Calculated properties

Crystal; Case; Functional; Remark; Mean nearest-neighbor distance of Se [Å]; Displacement of Se from the lattice site [Å]; Mean nearest-neighbor distance of the replaced atom in the undoped host [Å]
F-43m GaSb host with selenium incorporated at 3.12% of the antimony lattice positions (5.5×10²⁰ cm⁻³); periodic array of neutral dopants, at the undoped r2SCAN+rVV10 lattice, site symmetry -43m; r²SCAN; not checked against measurements; 2.612; 0.00; 2.643